Computed values

| formula | case | theory | remark | barrier to hop into a neighbouring Ru vacancy [eV] |
|---|---|---|---|---|
| Ru-site Sn in amorphous Ru72B28 | mean value over the sites sampled | DFT-r2SCAN | not checked against measurements; a learned potential made the glass; only 1 site gave a value; sites were chosen for an easy hop of the host's atom | 0.53 |